First-principles data

Compound  System  Theory  net atomic charge of hafnium from intrinsic atomic orbitals [e]  Intrinsic atomic orbital charge on the succinate ligand [e]  Average intrinsic atomic orbital (IAO) charge per coordinated water molecule [e]  Mean IAO partial charge on the OH ligands [e]  Most positive IAO partial charge among the hydrogen atoms [e]
aqueous [Hf(C4H4O4)(OH)2(H2O)2]  octahedral, singlet, ligand bound by 2 carboxyl O; ligand, in any protonation state: succinate  ωB97M-V/SMD//B3LYP-D4 with no outer waters  1.73  -1.25  0.20  -0.43  0.447